Calculated properties

Q: What does PBEsol on rescaled r2SCAN geometries give for cleavage through a sheet of Ge on Si sites in the (111) plane of Si in Fd-3m (3.9 Ge per nm² or 1 per 2 primitive cells of the plane, neutral cell, cut between atomic planes 2.36 Å apart) (remark: not checked against measurements; may depend on the slab's thickness; less certain, as the guest may lift the face's reconstruction)?
A: The relaxed ΔW_sep per Ge atom (bulk-to-surface E_seg, negative if embrittling) is -0.26 eV, the relative shift of the relaxed separation work from the pure-crystal value is -5.7 % and the ideal work of separation to form two relaxed surfaces is 2.68 J/m^2.